Computed values

CdSnAs2(110) (I-42d) on a Sb2TeSe2(0001) (R3m) substrate was studied in r²SCAN+rVV10, where its interface separation energy equals 0.25 J/m^2 and its shortest interatomic distance across the interface equals 3.43 Å. a ScP/6H-SiC(000-1) stack was studied in r²SCAN with HSE06 band edges (remark: this method failed its lab check), where its electron barrier height equals 1.84 eV and its hole barrier height equals 1.07 eV. a BaHfN2(001) (P4/nmm)/Mg2Sn(111) (Fm-3m) heterostructure was studied in r²SCAN+rVV10 with HSE06 band edges, where its valence band offset ΔEv (positive if lower in Mg2Sn) equals -1.72 eV and its conduction band offset ΔEc (positive if lower in Mg2Sn) equals 0.38 eV. Within r²SCAN+rVV10 with HSE06 band edges, BiOI/WSi2N4 bilayer (remark: this method failed a lab check: barrier for holes) is found to have a valence band offset ΔEv (positive if lower in BiOI) of 1.112 eV. Within DFT-HSE06, a ZnGeAs2(110) (I-42d)/MgSiAs2(110) (I-42d) heterostructure (remark: not checked against measurements) is found to have a valence band offset ΔEv (positive if lower in MgSiAs2) of 0.61 eV and a conduction band offset ΔEc (positive if lower in MgSiAs2) of -0.09 eV. Within DFT-r2SCAN, a Hf5Ge3/Ga2AsSb(001) stack is found to have an energy per unit interface area of 0.36 J/m^2. an In2S3(001) (I41/amd)/SrH2(100) (Pnma) heterostructure was studied in r²SCAN+rVV10 with HSE06 band edges, where its valence band offset ΔEv (positive if lower in SrH2) equals -0.14 eV and its conduction band offset ΔEc (positive if lower in SrH2) equals -2.42 eV. Within r²SCAN+rVV10 with HSE06 band edges, the Pd(001)–BeAl2O4(101) interface is found to have an electron barrier height of 5.23 eV. Within r²SCAN+rVV10 with HSE06 band edges, a GeSe(100) (Pnma)/MgB4(100) (Pnma) heterostructure is found to have a valence band offset ΔEv (positive if lower in MgB4) of -1.35 eV and a conduction band offset ΔEc (positive if lower in MgB4) of -0.69 eV. the Pb(111)–BaF2(111) interface was studied in r²SCAN+rVV10 with HSE06 band edges, where its electron barrier height equals 3.52 eV. Within a dielectric-dependent hybrid + spin-orbit coupling, β-Al0.5In0.25Ga1.25O3/β-Al0.75Ga1.25O3 on β-Al0.75Ga1.25O3(010) (remark: this method failed a lab check: barrier for holes) is found to have a valence band offset ΔEv (positive if lower in β-Al0.75Ga1.25O3) of 0.111 eV. Within r²SCAN with HSE06 band edges, a ScRh/AlGaN2(000-1) stack (remark: this method failed its lab check) is found to have an electron barrier height of 1.79 eV and a hole barrier height of 2.39 eV.